Relaxed structures from a DFT study of Ca on B's site at the coherent twin boundary on (111) in BAs (F-43m); a rotation twin

They can include metastable forms, forms that only their symmetry keeps from distorting, and reference structures, such as a clean host or a free molecule. Many lattices were held, and may come from another functional. Learned potentials proposed many of the starting structures, and made any amorphous part.

A periodic cell with the fault and a point defect at one site (144 As, 143 B and 1 Ca atoms, charge -1), relaxed in r2SCAN:
288
Lattice="10.1538 -5.8623 0 0 11.7246 0 0 0 33.2042" pbc="T T T"
Ca 0.001 1.002 0.357
As 0.001 5.84 2.049
As 8.445 -2.973 2.054
As 3.39 -0.024 2.053
As 6.776 -0.02 2.052
As 1.71 2.889 2.054
As 5.086 2.913 2.051
As 8.458 2.908 2.058
As 3.379 5.843 2.052
As 6.765 5.838 2.053
As 1.697 8.77 2.058
As 5.069 8.775 2.051
As 0.001 11.564 2.554
B 8.47 -1.006 2.744
B 1.686 4.856 2.744
B 5.082 -0.999 2.751
B 3.401 1.924 2.752
B 6.775 1.928 2.755
B 5.074 4.864 2.752
B 0.001 7.796 2.752
B 3.381 7.79 2.755
B 6.754 7.787 2.752
B 0.001 1.906 2.862
B 8.389 4.806 2.868
B 1.767 10.668 2.868
As 5.083 -1.006 4.835
As 8.466 -1.005 4.829
As 3.389 1.927 4.83
As 6.764 1.928 4.836
As 1.689 4.857 4.829
As 5.072 4.856 4.835
As 0 7.79 4.828
As 3.39 7.79 4.836
As 6.766 7.789 4.83
As 0.001 1.952 4.888
As 8.404 4.827 4.906
As 1.75 10.69 4.906
B 6.774 -1.98 5.52
B 1.705 0.947 5.538
B 5.079 0.947 5.525
B 8.461 0.952 5.518
B 3.381 3.882 5.52
B 1.694 6.814 5.518
B 5.076 6.809 5.525
B 8.45 6.81 5.538
B 0.001 9.738 5.537
B 0.001 3.901 5.557
B 6.732 3.862 5.581
B 3.423 9.724 5.581
As 6.772 -1.977 7.595
As 1.698 0.956 7.604
As 5.076 0.953 7.598
As 8.461 0.955 7.593
As 0 3.9 7.613
As 3.382 3.885 7.595
As 6.747 3.874 7.626
As 1.693 6.817 7.593
As 5.079 6.815 7.598
As 8.456 6.818 7.604
As 0 9.743 7.602
As 3.407 9.736 7.626
B 8.463 -2.949 8.293
B 3.39 -0.026 8.296
B 6.77 -0.022 8.287
B 1.692 2.913 8.293
B 5.064 2.902 8.308
B 8.457 2.907 8.293
B 0 5.85 8.298
B 3.384 5.841 8.287
B 6.765 5.837 8.296
B 1.698 8.769 8.293
B 5.091 8.765 8.308
B 0 11.703 8.287
As 8.462 -2.945 10.382
As 3.387 -0.016 10.384
As 6.77 -0.015 10.38
As 1.692 2.918 10.382
As 5.069 2.912 10.39
As 8.46 2.914 10.382
As 3.385 5.847 10.38
As 6.768 5.847 10.384
As 0 5.852 10.384
As 1.694 8.777 10.382
As 5.085 8.775 10.39
As 0 11.709 10.379
B 6.772 -1.967 11.08
B 1.692 0.963 11.075
B 5.077 0.961 11.081
B 8.46 0.963 11.078
B 0 3.897 11.076
B 3.382 3.895 11.08
B 6.767 3.892 11.077
B 1.694 6.825 11.078
B 5.077 6.823 11.081
B 8.462 6.825 11.075
B 0 9.756 11.074
B 3.387 9.754 11.077
As 6.771 -1.961 13.142
As 1.692 0.969 13.139
As 5.078 0.968 13.143
As 8.461 0.969 13.141
As 0 3.901 13.14
As 3.384 3.901 13.143
As 6.769 3.9 13.14
As 1.694 6.831 13.141
As 5.077 6.83 13.143
As 8.462 6.831 13.139
As 0 9.763 13.139
As 3.386 9.762 13.141
B 5.077 -0.985 13.83
B 8.462 -0.983 13.83
B 0 1.947 13.828
B 3.384 1.947 13.829
B 6.769 1.947 13.83
B 1.692 4.879 13.83
B 5.077 4.878 13.83
B 8.462 4.878 13.827
B 0 7.81 13.828
B 3.385 7.809 13.83
B 6.77 7.809 13.828
B 1.693 10.741 13.827
As 6.77 -3.909 15.896
As 1.693 -0.978 15.895
As 5.077 -0.978 15.897
As 8.463 -0.978 15.896
As 0.001 1.953 15.895
As 3.385 1.953 15.896
As 6.77 1.953 15.896
As 1.693 4.884 15.896
As 5.078 4.884 15.896
As 8.462 4.884 15.895
As 0.001 7.816 15.895
As 3.385 7.816 15.896
B 5.078 -2.931 16.584
B 8.462 -2.931 16.584
B 0 0 16.584
B 3.385 0 16.584
B 6.77 0 16.584
B 1.692 2.931 16.584
B 5.077 2.931 16.584
B 8.462 2.931 16.583
B 0 5.862 16.584
B 3.385 5.862 16.584
B 6.77 5.862 16.584
B 1.693 8.794 16.584
As 5.078 -2.925 18.651
As 8.463 -2.926 18.652
As 0.001 0.006 18.652
As 3.385 0.006 18.651
As 6.77 0.006 18.651
As 1.693 2.937 18.652
As 5.078 2.938 18.651
As 8.463 2.937 18.651
As 0.001 5.868 18.65
As 3.385 5.868 18.651
As 6.77 5.868 18.651
As 1.693 8.799 18.651
B 8.462 -4.878 19.34
B 3.385 -1.947 19.339
B 6.77 -1.947 19.339
B 1.693 0.984 19.34
B 5.078 0.985 19.338
B 8.463 0.984 19.337
B 0.001 3.915 19.34
B 3.385 3.915 19.339
B 6.77 3.915 19.339
B 1.692 6.846 19.338
B 5.078 6.847 19.338
B 0.001 9.777 19.34
As 8.463 -4.872 21.408
As 3.385 -1.941 21.407
As 6.771 -1.94 21.406
As 1.694 0.99 21.408
As 5.078 0.992 21.404
As 8.464 0.99 21.404
As 0.001 3.921 21.408
As 3.385 3.922 21.406
As 6.771 3.922 21.407
As 1.692 6.852 21.404
As 5.078 6.854 21.404
As 0.001 9.783 21.408
B 6.77 -3.893 22.094
B 1.693 -0.963 22.096
B 5.078 -0.96 22.09
B 8.463 -0.962 22.094
B 0.001 1.967 22.096
B 3.386 1.969 22.094
B 6.773 1.967 22.09
B 1.693 4.9 22.095
B 5.078 4.902 22.09
B 8.463 4.899 22.096
B 0.001 7.83 22.094
B 3.383 7.829 22.09
As 6.767 -3.886 24.16
As 1.693 -0.959 24.163
As 5.077 -0.954 24.154
As 8.463 -0.956 24.162
As 0.001 1.973 24.163
As 3.389 1.976 24.16
As 6.776 1.972 24.155
As 1.693 4.906 24.162
As 5.08 4.908 24.154
As 8.464 4.904 24.163
As 0.001 7.834 24.162
As 3.381 7.834 24.155
B 5.065 -2.905 24.833
B 8.463 -2.908 24.848
B 3.386 0.021 24.847
B 1.694 2.954 24.848
B 5.091 2.957 24.833
B 6.77 5.883 24.847
B 0.001 0.019 24.855
B 6.77 0.02 24.851
B 8.464 2.949 24.851
B 0.001 5.882 24.855
B 3.387 5.882 24.851
B 1.692 8.811 24.851
As 5.055 -2.895 26.914
As 8.457 -2.903 26.937
As 0.001 0.021 26.948
As 3.389 0.032 26.936
As 6.77 0.024 26.945
As 1.699 2.959 26.937
As 5.101 2.968 26.914
As 8.466 2.953 26.942
As 0.001 5.889 26.949
As 3.386 5.887 26.945
As 6.768 5.894 26.936
As 1.69 8.815 26.942
B 6.734 -3.86 27.584
B 1.698 -0.957 27.636
B 8.463 -0.951 27.64
B 5.074 -0.949 27.633
B 0.001 1.981 27.632
B 3.423 2.003 27.584
B 6.777 1.979 27.636
B 1.694 4.911 27.64
B 5.083 4.914 27.633
B 8.458 4.905 27.636
B 0.001 7.841 27.649
B 3.379 7.841 27.636
As 6.728 -3.859 29.628
As 3.428 2.004 29.628
As 1.694 -0.96 29.704
As 5.075 -0.949 29.707
As 8.463 -0.949 29.713
As 0.001 1.969 29.699
As 6.78 1.977 29.711
As 1.694 4.913 29.713
As 5.082 4.914 29.707
As 8.462 4.903 29.704
As 3.376 7.84 29.711
As 0.001 7.863 29.724
B 8.388 -4.842 30.273
B 1.768 1.021 30.273
B 3.387 -1.932 30.404
B 6.764 -1.924 30.39
B 5.091 1.004 30.396
B 8.474 1.004 30.411
B 0.001 3.922 30.387
B 3.393 3.938 30.39
B 6.77 3.93 30.404
B 1.682 6.867 30.411
B 5.066 6.866 30.396
B 0.001 9.809 30.451
As 2.106 1.088 32.249
As 8.05 6.951 32.249
As 3.382 -1.952 32.486
As 6.741 -1.893 32.478
As 5.156 0.993 32.49
As 8.488 1.005 32.493
As 0.001 3.901 32.458
As 6.774 3.91 32.486
As 3.414 3.97 32.478
As 1.668 6.867 32.493
As 5 6.855 32.49
As 0.001 9.933 32.544
B 8.371 -2.906 33.121
B 1.784 2.955 33.121
B 5.07 -2.92 33.174
B 3.517 -0.01 33.165
B 6.817 0.041 33.174
B 5.086 2.942 33.174
B 8.503 2.967 33.173
B 0.001 5.861 33.175
B 3.34 5.903 33.175
B 6.639 5.852 33.165
B 1.653 8.829 33.173

A periodic cell with the fault and a point defect at one site (144 As, 143 B and 1 Ca atoms, charge -1), relaxed in r2SCAN:
288
Lattice="10.1538 -5.8623 0 0 11.7246 0 0 0 33.2042" pbc="T T T"
As 5.062 -2.923 2.035
As 5.092 2.939 2.035
As 0 5.845 2.035
As 8.457 -2.933 2.057
As 0 0 2.071
As 3.385 0.005 2.057
As 6.769 0 2.055
As 1.697 2.929 2.057
As 8.466 2.928 2.057
As 3.385 5.862 2.055
As 6.769 5.867 2.057
As 1.688 8.79 2.057
B 6.744 -3.894 2.716
B 5.074 -0.975 2.743
B 8.461 -0.981 2.744
B 3.411 1.969 2.716
B 6.774 1.955 2.744
B 1.693 4.881 2.744
B 5.081 4.888 2.744
B 0 7.787 2.717
B 3.381 7.818 2.743
B 1.689 -0.975 2.762
B 0 1.95 2.762
B 8.465 4.887 2.762
As 6.725 -3.883 4.778
As 1.71 -0.988 4.846
As 5.077 -0.97 4.818
As 8.456 -0.981 4.819
As 0 1.975 4.846
As 3.429 1.979 4.778
As 6.776 1.951 4.819
As 1.699 4.881 4.819
As 5.078 4.892 4.818
As 8.444 4.875 4.846
As 0 7.765 4.778
As 3.378 7.814 4.818
B 8.357 -4.825 5.506
B 3.398 -1.962 5.524
B 6.758 -1.942 5.512
B 1.797 1.037 5.505
B 5.093 0.981 5.513
B 8.457 0.961 5.512
B 0.001 3.924 5.525
B 3.397 3.92 5.513
B 6.756 3.901 5.525
B 1.698 6.824 5.512
B 5.061 6.843 5.513
B 0 9.649 5.506
Ca 0.001 -0.001 7.154
As 8.046 -4.646 7.564
As 3.383 -1.952 7.597
As 6.721 -1.892 7.594
As 8.432 0.904 7.594
As 5.155 0.988 7.594
As 2.109 1.217 7.563
As 0.001 3.906 7.597
As 6.771 3.91 7.597
As 3.433 3.97 7.594
As 1.722 6.766 7.594
As 4.999 6.851 7.594
As 0 9.29 7.564
B 5.07 -2.926 8.278
B 8.39 -2.814 8.297
B 3.523 0.004 8.297
B 6.77 0 8.282
B 8.396 2.81 8.297
B 5.085 2.936 8.278
B 1.765 3.049 8.298
B 0 5.854 8.278
B 3.385 5.863 8.282
B 6.632 5.866 8.297
B 1.759 8.673 8.297
As 0 0 10.228
As 5.079 -2.931 10.375
As 8.455 -2.928 10.379
As 3.391 0.006 10.379
As 6.769 0.001 10.374
As 1.701 2.934 10.379
As 5.076 2.931 10.375
As 8.463 2.923 10.379
As 0.001 5.864 10.375
As 3.385 5.863 10.374
As 6.763 5.868 10.379
As 1.691 8.786 10.379
B 8.492 -4.903 11.042
B 1.662 0.959 11.042
B 0 9.805 11.042
B 3.387 -1.955 11.063
B 6.77 -1.952 11.074
B 5.079 0.977 11.074
B 8.46 0.976 11.075
B 0.001 3.911 11.063
B 3.385 3.911 11.074
B 6.767 3.907 11.063
B 1.694 6.838 11.075
B 5.075 6.839 11.074
As 8.461 -4.884 13.113
As 3.383 -1.952 13.132
As 6.767 -1.954 13.14
As 1.694 0.978 13.113
As 5.079 0.981 13.14
As 8.463 0.975 13.14
As 0.001 3.906 13.133
As 3.388 3.909 13.14
As 6.771 3.91 13.133
As 1.691 6.837 13.14
As 5.076 6.843 13.14
As 0 9.769 13.113
B 6.772 -3.91 13.827
B 1.688 -0.975 13.815
B 5.076 -0.975 13.827
B 8.462 -0.979 13.827
B 0 1.949 13.815
B 3.382 1.953 13.827
B 6.771 1.956 13.827
B 1.693 4.884 13.827
B 5.079 4.887 13.827
B 8.466 4.888 13.815
B 0 7.82 13.827
B 3.383 7.818 13.827
As 6.769 -3.908 15.896
As 1.691 -0.975 15.888
As 5.076 -0.976 15.897
As 8.462 -0.978 15.897
As 0 1.953 15.888
As 3.385 1.955 15.896
As 6.77 1.956 15.897
As 1.692 4.884 15.897
As 5.078 4.886 15.897
As 8.463 4.887 15.888
As 0 7.817 15.896
As 3.384 7.819 15.897
B 5.077 -2.93 16.589
B 8.463 -2.932 16.587
B 0 0 16.584
B 3.382 0 16.586
B 6.769 0.001 16.588
B 1.691 2.93 16.587
B 5.077 2.932 16.589
B 8.462 2.934 16.587
B 0 5.863 16.589
B 3.385 5.863 16.587
B 6.771 5.863 16.587
B 1.691 8.796 16.587
As 5.076 -2.93 18.659
As 8.462 -2.931 18.658
As -0.001 0.001 18.656
As 3.383 0 18.658
As 6.769 0.001 18.658
As 1.691 2.931 18.658
As 5.077 2.932 18.659
As 8.461 2.933 18.658
As -0.001 5.863 18.659
As 3.384 5.863 18.658
As 6.77 5.863 18.658
As 1.692 8.796 18.658
B 6.769 -1.954 19.35
B 5.075 0.978 19.35
B 8.461 0.979 19.35
B 3.383 3.909 19.35
B 1.692 6.841 19.35
B 5.077 6.84 19.35
B 8.461 -4.885 19.35
B 3.384 -1.953 19.351
B 1.691 0.978 19.35
B -0.001 3.909 19.351
B 6.769 3.909 19.352
B -0.001 9.772 19.35
As 8.461 -4.885 21.421
As 3.383 -1.954 21.422
As 6.768 -1.954 21.421
As 10.153 -1.954 21.422
As 1.691 0.977 21.421
As 5.076 0.977 21.421
As 8.46 0.978 21.421
As 3.383 3.909 21.421
As 6.768 3.909 21.422
As 10.153 3.909 21.421
As 1.691 6.84 21.421
As 5.076 6.84 21.421
B 6.768 -3.908 22.113
B 10.152 -3.908 22.113
B 1.691 -0.977 22.113
B 5.076 -0.977 22.113
B 8.46 -0.977 22.113
B 3.383 1.954 22.113
B 6.768 1.954 22.113
B 10.153 1.954 22.112
B 1.691 4.886 22.113
B 5.075 4.886 22.113
B 8.46 4.886 22.114
B 3.383 7.817 22.113
As 6.768 -3.908 24.183
As 10.153 -3.908 24.183
As 1.691 -0.977 24.183
As 5.076 -0.976 24.183
As 8.46 -0.977 24.183
As 3.384 1.955 24.183
As 6.768 1.954 24.183
As 10.153 1.954 24.182
As 1.691 4.886 24.183
As 5.076 4.886 24.183
As 8.46 4.886 24.183
As 3.384 7.817 24.183
B 10.153 -5.862 24.875
B 5.075 -2.931 24.876
B 8.46 -2.931 24.875
B 3.383 0.001 24.875
B 6.768 0 24.876
B 10.152 0 24.876
B 1.691 2.931 24.875
B 5.076 2.932 24.876
B 8.46 2.931 24.875
B 3.383 5.863 24.876
B 6.768 5.863 24.875
B 1.691 8.793 24.875
As 5.076 -2.931 26.969
As 8.461 -2.931 26.968
As -0.001 0 26.966
As 3.384 0 26.968
As 6.768 0 26.968
As 10.153 0.001 26.969
As 1.691 2.931 26.968
As 5.076 2.931 26.969
As 8.46 2.932 26.968
As 3.384 5.863 26.968
As 6.768 5.863 26.968
As 1.691 8.794 26.968
B 6.769 -3.908 27.665
B 1.691 -0.976 27.663
B 5.076 -0.977 27.665
B 8.461 -0.976 27.665
B -0.001 1.954 27.663
B 3.383 1.954 27.666
B 6.768 1.954 27.665
B 1.692 4.886 27.665
B 5.076 4.886 27.665
B 8.462 4.886 27.663
B -0.001 7.817 27.665
B 3.384 7.817 27.664
As 6.769 -3.909 29.734
As 1.69 -0.976 29.73
As 5.076 -0.978 29.733
As 8.461 -0.978 29.733
As 0 1.952 29.731
As 3.384 1.953 29.735
As 6.769 1.954 29.733
As 1.692 4.885 29.733
As 5.077 4.885 29.733
As 8.462 4.886 29.73
As -0.001 7.817 29.734
As 3.384 7.816 29.732
B 8.463 -4.886 30.425
B 3.381 -1.953 30.418
B 6.769 -1.955 30.424
B 1.691 0.976 30.425
B 5.077 0.976 30.424
B 8.461 0.977 30.424
B 0 3.905 30.419
B 3.384 3.908 30.424
B 6.772 3.909 30.419
B 1.692 6.84 30.424
B 5.077 6.838 30.424
B 0 9.772 30.425
As 8.462 -4.886 32.498
As 3.38 -1.952 32.487
As 6.768 -1.955 32.496
As 1.691 0.976 32.498
As 5.077 0.977 32.496
As 8.462 0.976 32.496
As 0 3.903 32.488
As 3.385 3.908 32.496
As 6.774 3.911 32.487
As 1.692 6.839 32.496
As 5.076 6.839 32.496
As 0 9.772 32.498
B 5.068 -2.926 33.174
B 8.464 -2.933 33.187
B 0 0 33.195
B 3.383 -0.001 33.187
B 6.77 0 33.186
B 1.69 2.93 33.187
B 5.086 2.936 33.174
B 8.462 2.933 33.187
B 0 5.852 33.174
B 3.384 5.862 33.186
B 6.771 5.861 33.187
B 1.692 8.796 33.187

A periodic cell with the fault and a point defect at one site (144 As, 143 B and 1 Ca atoms, charge -1), relaxed in r2SCAN:
288
Lattice="10.1538 -5.8623 0 0 11.7246 0 0 0 33.2042" pbc="T T T"
As 8.436 -2.944 2.026
As 3.364 -0.007 2.032
As 6.749 -0.012 2.035
As 10.135 -0.034 2.007
As 1.675 2.918 2.032
As 5.054 2.919 2.038
As 8.44 2.914 2.027
As 3.364 5.852 2.035
As 6.743 5.853 2.027
As 10.136 5.853 2.038
As 1.668 8.779 2.026
As 5.037 8.795 2.007
B 10.136 -3.914 2.723
B 5.052 -0.983 2.721
B 8.441 -0.995 2.718
B 3.363 1.942 2.733
B 6.747 1.942 2.724
B 10.132 1.905 2.673
B 1.674 4.868 2.721
B 5.055 4.874 2.724
B 8.439 4.873 2.718
B 3.358 7.808 2.718
B 6.715 7.823 2.673
B 1.677 10.736 2.723
As 10.131 1.895 4.723
As 6.706 7.827 4.724
As 10.138 -3.918 4.794
As 5.05 -0.979 4.798
As 8.439 -0.997 4.793
As 3.341 1.929 4.814
As 6.744 1.939 4.797
As 1.677 4.865 4.798
As 5.051 4.871 4.798
As 8.448 4.878 4.787
As 3.356 7.808 4.793
As 1.675 10.739 4.794
B 10.151 3.822 5.371
B 8.385 6.881 5.371
B 6.738 -1.958 5.48
B 10.136 -1.966 5.493
B 5.047 0.973 5.497
B 8.438 0.953 5.473
B 3.366 3.885 5.497
B 6.755 3.9 5.469
B 1.673 6.815 5.481
B 5.044 6.831 5.473
B 3.365 9.762 5.493
B 1.656 0.956 5.551
As 8.245 -4.646 7.363
As 0.098 9.465 7.363
As 6.761 3.904 7.537
As 3.375 -1.947 7.574
As 6.717 -1.908 7.569
As 1.532 0.885 7.646
As 8.423 0.915 7.555
As 5.039 0.982 7.576
As 0.001 3.897 7.574
As 3.37 3.874 7.576
As 1.705 6.772 7.569
As 5.003 6.838 7.555
B 8.402 -2.834 8.239
B 8.479 2.829 8.194
B 6.689 5.929 8.194
B 1.746 8.695 8.239
B 3.331 0.028 8.261
B 6.714 0.012 8.256
B 10.145 -0.016 8.256
B 1.689 2.872 8.261
B 5.073 2.929 8.258
B 3.366 5.81 8.256
B 5.059 8.795 8.255
Ca 9.135 5.275 8.846
As 5.092 -2.905 10.357
As 8.48 -2.918 10.353
As 3.421 0.025 10.371
As 6.791 0.014 10.359
As 5.097 2.943 10.357
As 8.501 2.915 10.366
As 1.732 2.952 10.371
As 0.03 5.864 10.357
As 3.407 5.875 10.359
As 6.774 5.905 10.365
As 1.713 8.804 10.353
As 0.186 0.108 10.878
B 6.792 3.922 11.04
B 8.499 -4.842 11.148
B 3.403 -1.934 11.062
B 6.794 -1.94 11.064
B 5.113 0.991 11.071
B 8.499 0.97 11.067
B 0.027 3.915 11.062
B 3.414 3.933 11.07
B 1.716 6.855 11.064
B 5.089 6.876 11.067
B 0.055 9.782 11.148
B 1.868 1.079 11.223
As 3.41 -1.938 13.137
As 6.791 -1.937 13.141
As 5.112 0.999 13.148
As 8.495 0.988 13.144
As 0.026 3.923 13.137
As 3.421 3.928 13.148
As 6.801 3.927 13.127
As 1.717 6.851 13.141
As 5.103 6.864 13.144
As 8.462 -4.848 13.19
As 1.796 1.038 13.245
As 0.033 9.753 13.189
B 5.103 -0.958 13.83
B 8.487 -0.965 13.831
B 6.804 1.971 13.827
B 1.721 4.899 13.83
B 5.109 4.908 13.827
B 8.487 4.9 13.836
B 3.407 7.833 13.83
B 6.777 -3.877 13.87
B 1.732 -0.957 13.852
B 0.037 1.979 13.852
B 3.464 2 13.91
B 0.03 7.808 13.87
As 6.782 -3.884 15.926
As 1.724 -0.964 15.916
As 5.101 -0.961 15.905
As 8.487 -0.963 15.905
As 0.027 1.975 15.916
As 6.8 1.973 15.905
As 1.718 4.898 15.905
As 5.108 4.903 15.905
As 8.485 4.899 15.907
As 0.027 7.815 15.926
As 3.409 7.831 15.905
As 3.439 1.985 15.951
B 5.093 -2.912 16.609
B 8.483 -2.914 16.604
B 0.026 0.015 16.597
B 3.415 0.018 16.608
B 6.794 0.016 16.594
B 1.723 2.949 16.608
B 8.489 2.943 16.601
B 5.121 2.957 16.623
B 0.025 5.867 16.609
B 3.41 5.876 16.594
B 6.794 5.88 16.601
B 1.718 8.804 16.604
As 5.091 -2.916 18.674
As 8.48 -2.918 18.671
As 0.02 0.011 18.667
As 3.407 0.011 18.674
As 6.789 0.012 18.665
As 1.713 2.945 18.674
As 5.108 2.949 18.682
As 8.482 2.943 18.67
As 0.02 5.868 18.674
As 3.405 5.873 18.665
As 6.789 5.874 18.67
As 1.713 8.803 18.671
B 8.48 -4.874 19.358
B 3.401 -1.942 19.366
B 6.786 -1.942 19.359
B 1.711 0.988 19.358
B 5.099 0.99 19.361
B 8.481 0.987 19.358
B 0.018 3.917 19.366
B 3.406 3.921 19.361
B 6.794 3.923 19.369
B 1.711 6.848 19.359
B 5.095 6.851 19.358
B 0.02 9.781 19.358
As 8.475 -4.878 21.426
As 3.397 -1.946 21.431
As 6.782 -1.946 21.427
As 1.705 0.984 21.427
As 5.092 0.985 21.428
As 8.475 0.984 21.427
As 0.013 3.914 21.431
As 3.399 3.917 21.428
As 6.786 3.918 21.433
As 1.706 6.846 21.427
As 5.09 6.847 21.426
As 0.014 9.778 21.427
B 6.781 -3.901 22.115
B 1.704 -0.97 22.118
B 5.089 -0.97 22.118
B 8.473 -0.97 22.117
B 0.012 1.96 22.118
B 3.397 1.961 22.116
B 6.782 1.961 22.118
B 1.704 4.892 22.118
B 5.09 4.893 22.118
B 8.475 4.893 22.119
B 0.012 7.823 22.115
B 3.396 7.823 22.117
As 6.775 -3.905 24.182
As 1.698 -0.973 24.184
As 5.083 -0.973 24.184
As 8.468 -0.974 24.184
As 0.006 1.957 24.184
As 3.391 1.957 24.183
As 6.776 1.958 24.184
As 1.699 4.889 24.184
As 5.083 4.889 24.184
As 8.468 4.889 24.184
As 0.006 7.82 24.182
As 3.391 7.82 24.184
B 5.082 -2.928 24.873
B 8.466 -2.929 24.873
B 0.005 0.002 24.874
B 3.389 0.003 24.873
B 6.774 0.003 24.873
B 1.697 2.934 24.873
B 5.082 2.934 24.873
B 8.467 2.934 24.873
B 0.005 5.865 24.873
B 3.39 5.865 24.874
B 6.774 5.865 24.873
B 1.697 8.796 24.873
As 8.46 -2.932 26.962
As 3.383 0 26.962
As 6.768 -0.001 26.962
As 10.152 0 26.963
As 1.691 2.93 26.962
As 5.075 2.93 26.963
As 8.46 2.93 26.963
As 3.383 5.862 26.963
As 6.767 5.862 26.963
As 10.151 5.861 26.961
As 1.69 8.793 26.962
As 5.076 8.793 26.963
B 10.151 -3.911 27.654
B 5.075 -0.978 27.655
B 8.459 -0.979 27.655
B 3.382 1.953 27.657
B 6.767 1.953 27.656
B 10.151 1.953 27.657
B 1.69 4.884 27.655
B 5.074 4.884 27.656
B 8.459 4.884 27.657
B 3.382 7.815 27.655
B 6.767 7.815 27.657
B 1.688 10.747 27.654
As 10.146 -3.915 29.718
As 5.069 -0.98 29.72
As 8.454 -0.982 29.72
As 6.761 1.95 29.721
As 3.377 1.95 29.722
As 10.146 1.95 29.722
As 1.685 4.881 29.72
As 5.069 4.881 29.721
As 8.453 4.881 29.722
As 3.376 7.813 29.72
As 6.762 7.812 29.722
As 1.683 10.744 29.718
B 6.761 -1.958 30.408
B 10.146 -1.963 30.402
B 1.683 0.972 30.409
B 5.069 0.973 30.41
B 8.453 0.972 30.408
B 3.377 3.904 30.41
B 6.76 3.903 30.408
B 10.145 3.904 30.41
B 1.684 6.834 30.408
B 5.067 6.835 30.408
B 8.453 6.834 30.41
B 3.373 9.769 30.402
As 6.753 -1.961 32.476
As 10.14 -1.969 32.467
As 1.678 0.969 32.479
As 5.063 0.97 32.479
As 8.447 0.966 32.476
As 3.371 3.9 32.479
As 6.753 3.899 32.477
As 10.138 3.901 32.479
As 1.678 6.829 32.476
As 5.06 6.833 32.476
As 8.447 6.83 32.479
As 3.364 9.768 32.467
B 10.139 -0.022 33.15
B 5.049 8.793 33.15
B 8.446 -2.939 33.162
B 3.37 -0.006 33.165
B 6.754 -0.008 33.167
B 1.679 2.922 33.165
B 5.061 2.923 33.169
B 8.444 2.921 33.163
B 3.369 5.854 33.167
B 6.751 5.853 33.163
B 10.139 5.854 33.17
B 1.677 8.785 33.162
